{"compound": "rock-salt InN", "experimental value": "InN (phase not stated): band gap 0.7 eV (approximate, revised value)", "method": "r²SCAN", "computed band gap [eV]": 0.4}